Calculated properties

pristine GaAs(001) c(4×4)β, reaction SbH3(g) → SbH2* + H* (dissociative adsorption) at the two atoms of one dimer (bare As and bare As), middle dimer in its block, cell area 1.28 nm² | r2SCAN+rVV10 | transition-state interatomic distance of the Sb–As bond made in the reaction: 3.16 Å | transition-state interatomic distance of the H–As bond made in the reaction: 1.55 Å | transition-state interatomic distance of the Sb–H bond broken in the reaction: 2.49 Å | lower bound on the imaginary frequency of the transition state: 439 cm^-1
amorphous ternary oxide containing indium and zinc in a mole ratio of 2 to 1, O atom (neighbours In at 2.04 Å (which has 4 O), In at 2.10 Å (5 O), In at 2.34 Å (5 O), In at 2.47 Å (6 O); 2.39 Å from the defect) at an O vacancy (charge +2; the missing O was bonded to 3 In and 1 Zn; nearest metals In at 2.3 Å, In at 2.3 Å, In at 2.6 Å, Zn at 2.7 Å and In at 3.3 Å) | LAK ΔSCF on r2SCAN geometries (remark: not checked against measurements; a learned potential made the glass; includes a lasting rearrangement of the glass; without the cell's charged background, about 0.2 eV higher per unit of positive charge) | oxygen 1s core-level binding energy minus its mean value in the film without defects: 0.41 eV
non-crystalline SiO2 with free OH at an areal density of 1.4 nm⁻², etch step (*O)SiF3 + HCl(g) → *OH + SiClF3(g) (HCl breaking the last Si-O back bond; once the site has reacted with 2 HF), initial d(Si-F) = 1.56, 1.57, 1.58 Å and d(Si-O) = 1.59 Å at the reacting Si, 1.59 Å bond broken, cell area 1.45 nm² | rev-vdW-DF2//r2SCAN+rVV10 (remark: not checked against measurements; one patch of a glass that a learned potential made; one site of one small amorphous model; the surface is metastable, as it has a lower form) | pre-reaction adsorption energy (negative = favorable): -0.37 eV | E(separated products) − E(separated reactants): 0.52 eV | reaction energy from separated reactants to adsorbed products: 0.09 eV | E_des of the gaseous product: 0.43 eV
bare rutile TiO2(110), surface O atom (bonded to 3 Ti, and to Ti of the adsorbate; 1.2 Å below the adsorbate-free surface's top heavy atom) beside the adsorbed product of the step TiCl4 → TiCl3* + Cl*, coverage 0.87 per nm² | PBEsol ΔSCF on r2SCAN+rVV10 geometries (remark: its lab check passed, but had no case like this; the product may have lower forms) | O 1s binding energy (referenced to the vacuum level of the adsorbate-free surface, calibrated to one measured line): 536.19 eV | ΔBE(O 1s) vs. the substrate peak: 0.07 eV
bare Ir(111), band of the antisymmetric N-C stretch of CH3 bonded to N (mixed with the rock of CH3 bonded to N; the higher in wavenumber of 2 such; one mode per cell) at the reacting site before the step SiMe3* → SiMe2* + Me* (earlier: SiMe3(NMe2) dissociates at its bond to NMe2), 1.0 nm² cell | rev-vdW-DF2 | bond length averaged over the stretching bonds: 1.476 Å
near-surface diffusion of atomic F into the Rh(100) slab, F coverage 10.4 nm⁻² (6 per cell), least strongly bound atom, lowest-energy subsurface site at depth ≤ 2.15 Å → lowest-energy site at depth 2.15–4.3 Å, others stay on the surface | BEEF-vdW on rescaled rev-vdW-DF2 geometries (remark: not checked against measurements; metastable, as a structure with another adatom moved lies lower; the saddle leads to a state with a displaced host atom; the saddle leads to a state with another adatom moved; not the effective barrier, as the route passes a lower minimum that would trap the atom) | saddle-point energy relative to the initial site, ZPE not included: 2.44 eV
amorphous ternary oxide containing indium and gallium in a mole ratio of 1 to 5, O atom (bonded to 3 Ga; 3.05 Å from the defect) at an O vacancy holding one H (charge +1; as H on metal; the missing O was bonded to 3 Ga; nearest metals Ga at 1.5 Å, Ga at 1.9 Å, Ga at 3.4 Å, Ga at 3.6 Å and Ga at 3.6 Å) | LAK on r2SCAN geometries (remark: such values missed their lab check; a learned potential made the glass; includes a lasting rearrangement of the glass) | electric quadrupole coupling constant C_Q of the O-17 nucleus: 5.58 MHz
HfO2 (Pca21), In on Hf's site, charge +1, spin 1, about C1 symmetry | r2SCAN on HSE06 geometries (remark: a lower, rearranged state exists; the electron may be partly the host's own) | spin population summed over all Hf atoms: -0.07 electrons | spin population summed over all In atoms: 0.00 electrons | spin population summed over all O atoms: 2.08 electrons
Hf0.5Zr0.5O2 in the tetragonal P42/nmc phase with 9.38% yttrium and 9.38% vanadium substitution on the cation sublattice, fully relaxed, single Hf13Zr13Y3V3O64 SQS | r2SCAN+rVV10 | cell volume per cation: 33.64 Å^3
In3 cluster on Ag(111), lowest-energy structure found, unreacted with the surface | r2SCAN+rVV10 (remark: this method missed its lab check) | energy released per atom when isolated adatoms aggregate into the cluster (positive if exothermic): 0.21 eV | dissociation energy for loss of one atom as an isolated adatom: 0.40 eV | mean adsorption energy per atom relative to free atoms (positive = exothermic): 2.62 eV
uncovered (110) face of molybdenum, reacted W(NtBu)2(NMe2)2 (split into C10H24N3W (on Mo) and C2H6N (on Mo)), 0.65 nm⁻² coverage | r2SCAN on r2SCAN+rVV10 geometries (remark: other products may be lower) | work function (WF) of the surface with the adsorbed species: 3.05 eV
hydroxylated bixbyite In2O3(111), with 3.4 bridging OH per nm², F atom (in F5Mo; bonded to Mo, and to In of the surface) of reacted MoF6 (split into F5MoO (with O from the slab, on In) and F (on In)), coverage 0.56 per nm² | PBEsol ΔSCF on r2SCAN+rVV10 geometries (remark: not checked against measurements; other products may be lower) | F 1s XPS chemical shift referenced to the F atom bonded to Mo in the free MoF6 molecule: -3.95 eV
OH/Si(111) at 1 ML coverage (one OH atop each surface Si), band of the symmetric Mo-O stretch of O bonded to Mo (one mode per cell) at the reacting site after the step O-H* + MoO2Cl2 → O-MoO2Cl* + HCl, cell area 1.2 nm² | r2SCAN+rVV10 (remark: an idealized termination; the product may have lower forms) | harmonic vibrational frequency: 991 cm^-1 | harmonic vibrational frequency upon H-to-D isotopic substitution: 991 cm^-1
F⁻-induced Si-Ge bond rupture with NH4⁺ present in the SiH(GeH3)(OH)-GeH3 cluster model of SiGe in aqueous media, 3 additional explicit water molecules, 1 M preassociated etchant, associative pathway | r2SCAN-D4/SMD//B3LYP-D4 (remark: this method missed its lab check) | ΔG_RC relative to isolated reactants (T = 25 °C): 12.5 kJ mol⁻¹ | Gibbs free energy of the first intermediate (adduct) relative to the separated reactants at 25 °C: 34.3 kJ mol⁻¹ | Gibbs energy of the Si–Ge cleavage transition state (TS2) at 25 °C measured from the reactants at infinite separation: 48.4 kJ mol⁻¹ | Gibbs energy of the 2nd intermediate with respect to the infinitely separated reactants at 25 °C (bond ruptured, new group attached to the centre): 32.1 kJ mol⁻¹ | TS3 free energy referenced to the free reactants (H transfer, 25 °C): 22.5 kJ mol⁻¹ | product-complex free energy at 25 °C, referenced to the free reactants: -54.3 kJ mol⁻¹
protonolysis reaction W(OH)2Br3(g) + H2O(g) → W(OH)3Br2(g) + HBr(g) | PBE0-D3(BJ)//ωB97X-D3(BJ) (remark: the same calculation in ωB97M-V missed its lab check on transition metals' reaction enthalpies; strong spin-orbit coupling is left out) | reaction enthalpy ΔH_r (298 K): 16.2 kJ mol⁻¹
β-Si3N4(0001) with 6.0 NH2 and 6.0 NH per nm², band of the symmetric Si-N stretch of NH bonded to two Si (mixed with the rock of SiH3 bonded to N; skeletal bend at SiH3 bonded to N; one mode per cell) at the reacting site after the step N-H* + SiH3(NiPr2) → N-SiH3* + HNiPr2, 1.5 nm² cell | GGA-PBEsol (remark: not checked against measurements; the product may have lower forms; rough, from few k-points) | sum of the two in-plane components of the infrared intensity per cell: 140 km/mol